Simulation summary

RbAc₂US₆ in R3, No. 146 by r²SCAN+rVV10 shifted to the HSE06 gap → theoretical E_onset − Eg 0.43 eV, optical absorption edge at 10 μm⁻¹ (direct transitions only) 3.44 eV, direct-transition absorption coefficient α(589 nm) 0.00 per μm, η_max of an ideal 0.5 μm thick solar cell (direct transitions only) 4.3 %